DFT results

Compound & Space group & Functional & Remark & Magnetization M [μ_B/atom] \\
\hline
Ge3Se2S & C2/m & r2SCAN & - & 0.00 \\
MoTeSe & P3̄m1, #164 & r2SCAN+D4 & - & 0.00 \\
Ca5Sb2Te2 & Cmce & r2SCAN & - & 0.00 \\
Ba₈Ca₇La₈Bi₈CdO₄₈ & C2/m, #12 & r2SCANh & - & 0.00 \\
ordered In₁.₇₅Ga₀.₂₅O₃ & C2/c, #15 & r2SCAN & - & 0.00 \\
TlYSe₂ & R3̄m, #166 & r2SCAN+rVV10 & - & 0.00 \\
ZrTiPd & Amm2 & r2SCAN+rVV10 & the magnetic order is undecided & 0.08 \\
BaPdBi & Pnma, #62 & PBEsol & - & 0.00 \\
Mg₇Mn(O₂)₈ & R3̄, #148 & r2SCAN & the magnetic order is undecided & 0.21 \\
Gd₂HgO₄ & P3̄m1, #164 & r2SCAN & - & 0.00 \\
CdAlSbTe & Pmn2₁, #31 & rev-vdW-DF2 & - & 0.00 \\
CaIn₂P₂ & P6₃/mmc, #194 & r2SCAN & - & 0.00 \\
Y₆MoO₁₂ & R3̄, #148 & r2SCAN & - & 0.00 \\
Ag2CdSiS4 & Pmn21 & HSEsol & - & 0.00 \\
BaSiO3 & P21/c & r2SCAN & - & 0.00 \\
InGa₁₁Al₄P₁₆ & I4̄2m, #121 & r2SCANh & - & 0.00 \\
BaSrAu₂Bi₂ & P3̄m1, #164 & r2SCAN+rVV10 & - & 0.00 \\
orthorhombic BaCu₂Se₂ & - & r2SCAN+rVV10 & - & 0.00 \\
Ta₂Re₃Mn & P6₃/mmc, #194 & r2SCAN & - & 0.00 \\
Hg₇In₃₂CrSe₂₄ & P1, #1 & r2SCAN+rVV10 & the magnetic order is undecided & 0.05 \\
TiTaTe4 & P-3m1 & r2SCAN+rVV10 & - & 0.00 \\
Sr₄Bi₂O & I4/mmm, #139 & r2SCAN+rVV10 & - & 0.00 \\
Cd₄BeTe₅ & I4̄, #82 & r2SCANh & - & 0.00 \\
Ce2Fe12Co5 & R-3m & r2SCAN & - & 1.99 \\